Task: estimate the HSE06 result for the B(Si)-H(i) associate in zircon-type hafnium silicate (charge -1, spin 1/2, about C1 symmetry, nucleus: O with 1 Si at 1.65 Å and 2 Hf at 2.08 to 2.26 Å, 2.79 Å from the atom with the most spin) (remark: this charge is never the stable one).
Answer: atomic p spin population ρp (PAW sphere) 0.031 electrons

Q: What does HSE06 give for the W(Hf)-Y(Hf) associate in baddeleyite-type hafnium oxide (charge -1, spin 1, about C1 symmetry, nucleus: O with 2 Hf at 2.04 to 2.10 Å and 1 W at 2.07 Å, 2.07 Å from the atom with the most spin)?
A: The atomic p spin population ρp (PAW sphere) is 0.022 electrons.

Q: What does HSE06 give for Co on Hf's site in HfZrO4 (space group Pc) (polar orthorhombic phase, Hf and Zr in alternate (001) planes, charge -1, spin 2, about C1 symmetry, nucleus: O with 1 Co at 2.01 Å, 1 Hf at 2.02 Å and 1 Zr at 2.13 Å, 2.01 Å from the atom with the most spin)?
A: The atomic p spin population ρp (PAW sphere) is 0.102 electrons.

Task: estimate the HSE06 result for the Hf(Si)-S(O) associate in quartz (silica) (space group #154) (charge +3, spin 1/2, about C1 symmetry, nucleus: O with 1 S at 1.58 Å and 1 Si at 1.74 Å, 1.58 Å from the atom with the most spin).
Answer: atomic p spin population ρp (PAW sphere) 0.142 electrons

Q: What does HSE06 give for the Ru(Al) defect in α-alumina (charge -2, spin 1/2, about C1 symmetry, nucleus: O with 3 Al at 1.79 to 1.95 Å and 1 Ru at 2.14 Å, 2.14 Å from the atom with the most spin, mean of 2 alike) (remark: this charge is never the stable one)?
A: The atomic p spin population ρp (PAW sphere) is 0.002 electrons.

Task: estimate the HSE06 result for the O(N)-S(N) associate in zinc-blende boron nitride (charge +1, spin 1/2, about Cs symmetry, nucleus: N with 4 B at 1.55 to 1.57 Å, 3.68 Å from the atom with the most spin, mean of 2 alike) (remark: this charge is never the stable one).
Answer: atomic p spin population ρp (PAW sphere) 0.004 electrons

Task: estimate the HSE06 result for the Be(Ga)-Fe(Ga) associate in beta-gallium oxide (charge -1, spin 5/2, on the Ga site with 4 O at a mean 1.84 Å and the Ga site with 6 O at a mean 2.00 Å, about C1 symmetry, nucleus: O with 2 Ga at 1.84 to 1.94 Å and 1 Fe at 1.94 Å, 1.94 Å from the atom with the most spin).
Answer: atomic p spin population ρp (PAW sphere) 0.111 electrons

Q: What does HSE06 give for the Pb(Zr) defect in baddeleyite (zirconia) (charge +1, spin 1/2, about C1 symmetry, nucleus: O with 3 Zr at 2.12 to 2.17 Å and 1 O at 2.31 Å, 2.31 Å from the atom with the most spin)?
A: The atomic p spin population ρp (PAW sphere) is 0.334 electrons.